Computed values

Calculations on a-Hf18.3Si11.9La3.7O66 with r²SCAN+rVV10 (remark: a learned potential made the glass) yield a dens. of 6.617 g/cm^3, an elastic modulus of 106 GPa, an average cation coordination number of 5.58, an avg. bond length of 2.052 Å and a formation energy of -3.45 eV/atom.

Calculations on a-Al25.5Mg8.5Zr6.5O59.6 with r²SCAN+rVV10 (remark: a learned potential made the glass) yield a dens. of 3.692 g/cm^3, an elastic modulus of 149 GPa, an average cation coordination number of 5.01, an avg. bond length of 1.926 Å and a formation energy of -3.25 eV/atom.

With r²SCAN, we obtain for a-Y33.2Sc6.8O60 (remark: a learned potential made the glass) a static dielectric constant ε0 of 18.5.

With r²SCAN+rVV10, we obtain for amorphous Hf65Al35 oxide (remark: a learned potential made the glass) a dens. of 7.683 g/cm^3, an elastic modulus of 156 GPa, an average cation coordination number of 5.75, an avg. bond length of 2.020 Å and a formation energy of -3.56 eV/atom.

With r²SCAN, we obtain for amorphous Si76B24 oxide (remark: a learned potential made the glass) a static dielectric constant ε0 of 3.74.

Calculations on a-Zn24.3Ge11.1Al7.2O57.4 with r²SCAN+rVV10 (remark: a learned potential made the glass) yield a dens. of 4.740 g/cm^3, an elastic modulus of 88.2 GPa, an average cation coordination number of 4.34, an avg. bond length of 1.903 Å and a formation energy of -1.93 eV/atom.

With r²SCAN with HSE06's shift, we obtain for a-Si34.5Sr6.1Ba3.1O13N43.4 (remark: a learned potential made the glass) a calculated band gap energy by the Tauc method of 4.37 eV and a refractive index n at λ = 633 nm of 1.934.

Calculations on a-Si30.8Al3O66.2 with a learned potential yield a dens. of 2.207 g/cm^3, a number density of atoms of 66.26 atoms/nm³ and an average cation coordination number of 3.999.

Calculations on amorphous Ge37Sb10Si7Se46 with HSE06 (remark: a learned potential made the glass) yield a calculated Eg excluding tail states of 1.74 eV.

With r²SCAN, we obtain for amorphous In50Ga42Ge8 oxide (remark: a learned potential made the glass) a static dielectric constant ε0 of 14.2.

Calculations on a-Ge24.3Si6.3Te2.7O66.7 with r²SCAN with HSE06's shift (remark: a learned potential made the glass) yield a calculated band gap energy by the Tauc method of 5.00 eV and a refractive index n at λ = 633 nm of 1.648.

Calculations on amorphous As32Si10Te58 with r²SCAN with HSE06's shift (remark: a learned potential made the glass) yield a refractive index n at λ = 1550 nm of 3.873.

Calculations on amorphous Nb90Al10 oxide with r²SCAN+rVV10 (remark: a learned potential made the glass) yield an average cation coordination number of 5.42, an avg. bond length of 1.935 Å and a formation energy of -2.86 eV/atom.

Calculations on a-Hf14.3Ta8.4Nb5Zr3.4O68.9 with r²SCAN+rVV10 (remark: a learned potential made the glass) yield a dens. of 7.551 g/cm^3, an elastic modulus of 115 GPa, an average cation coordination number of 6.13, an avg. bond length of 2.056 Å and a formation energy of -3.37 eV/atom.

With r²SCAN+rVV10, we obtain for amorphous Si54P28Ti11B7 oxide (remark: a learned potential made the glass) a dens. of 2.325 g/cm^3, an elastic modulus of 52.8 GPa, an average cation coordination number of 4.07, an avg. bond length of 1.621 Å and a formation energy of -2.74 eV/atom.

Calculations on a-Zr25.2La6.3Sc3.5O65 with r²SCAN+rVV10 (remark: a learned potential made the glass) yield a dens. of 5.570 g/cm^3, an elastic modulus of 125 GPa, an average cation coordination number of 6.55, an avg. bond length of 2.207 Å and a formation energy of -3.71 eV/atom.